Calculated properties

## orthorhombic Ca2MgCrN4 (Pmn21)
r2SCAN results
remark: without LO-TO splitting
top optical phonon: 907 cm-1